DFT results

* Ca3PdIn3Sn2 (space group P-62m), (10-10) surface, 6.5 Å film: DFT-HSE06 vacuum work function 3.77 eV
* Ag$_4$Se$_5$Sn (space group I4/m), (001) surface, 5.5 Å film: BEEF-vdW vacuum work function 5.67 eV
* Au$_3$Sr (space group R$\bar{3}$m), (11$\bar{2}$0) surface, 9.3 Å film: DFT-PBEsol vacuum work function 4.27 eV
* Pt$_7$Rh$_3$, film, in (100) orientation,, about 14 Å thick ({110} on the underlying cubic axes): SG4 vacuum work function 4.79 eV
* Mn$_3$TaV$_2$ (space group P4/mmm), (101) surface, 8.3 Å film: DFT-PBEsol vacuum work function 4.10 eV
* Ni$_4$Pd$_4$Rh, film, in (100) orientation,, about 8 Å thick (on the ordered crystal's own axes): DFT-HSE06 (remark: doubtful) vacuum work function 4.49 eV
* MnPZr (space group Pnma), (010) surface, 5.4 Å film: DFT-HSE06 (remark: doubtful) vacuum work function 3.81 eV
* Ir$_2$SnU$_2$ (space group P4/mbm), (100) surface, 7.6 Å film: rVV10 vacuum work function 3.58 eV
* Ti4VGe3 (space group I4/mcm), (101) surface, 11.1 Å film: HSE12s vacuum work function 3.81 eV
* Ba$_3$LaO$_4$ (space group I4/mmm), (100) surface, 13.4 Å film: DFT-PBEsol vacuum work function 2.17 eV
* Ge$_4$IrPt, film, in (110) orientation,, about 8 Å thick: DFT-HSE06 vacuum work function 4.89 eV
* MoNi$_3$Pt$_3$ (space group P6$_3$/m), (0001) surface, 10.7 Å film: DFT-PBEsol vacuum work function 5.38 eV
* MoRh2 (space group Pnma), (001) surface, 8.2 Å film: DFT-r2SCAN vacuum work function 4.21 eV
* PdCuZnAl (space group P4mm), (110) surface, 10.7 Å film: DFT-r2SCAN vacuum work function 4.73 eV
* GeBiGaTe4 (space group C2/m), sheet, 1 layer: rVV10 vacuum work function 5.16 eV
* Rh$_2$Sc$_7$Se$_2$, film, in (010) orientation,, about 14 Å thick (on the ordered crystal's own axes), with Ir for the outermost Rh: DFT-HSE06 (remark: doubtful: this k-mesh is coarse for a metal) vacuum work function 3.71 eV
* CuHfP$_2$ (space group P4/nmm), (100) surface, 10.6 Å film: WC vacuum work function 4.58 eV
* AlAu$_4$ (space group P2$_1$3), (001) surface, 3.5 Å film: DFT-r2SCAN (remark: doubtful) vacuum work function 4.87 eV
* YSc2Pd3 (space group P4/mmm), (101) surface, 9.4 Å film: DFT-PBEsol vacuum work function 3.48 eV
* LaIr2SnSb (space group P4/nmm), (100) surface, 6.6 Å film: DFT-PBEsol vacuum work function 3.99 eV
* SSb$_2$Te$_2$, As-on-Te substitution (site 1 of 4) in a sheet, 1 in 8: PBEsol+D3(BJ) (remark: doubtful) vacuum work function 5.34 eV
* AlSbTi$_4$, film, in (110) orientation,, about 10 Å thick (on the ordered crystal's own axes), with Ta for the outermost Ti: HISS vacuum work function 3.57 eV
* InMg$_7$Sn$_2$ (space group I4/mmm), (100) surface, 7.2 Å film: DFT-PBEsol vacuum work function 3.95 eV
* Au$_2$In$_2$Ni$_3$ (space group R$\bar{3}$m), (0001) surface, 6.7 Å film: r²SCAN+rVV10 vacuum work function 4.65 eV